Calculated properties

- Ba₂Sb₃AsP₂ in P1: r2SCAN meta-GGA energy of mixing from BaAs2P and BaSb2P in the C2/m structure 10.05 meV/atom